Computed values

DFT (PBEsol) predicts that Ga3PAsSb [P3m1, No. 156] (-1.5% biaxial strain in the (0001) plane) (remark: doubtful) has an average DOS within approximately ±0.2 eV of the Fermi level of 0.036 states/eV per atom.

DFT (r2SCAN) predicts that Au2Br3 [R-3c, No. 167] has an average DOS within approximately ±0.2 eV of the Fermi level of 0.806 states/eV per atom.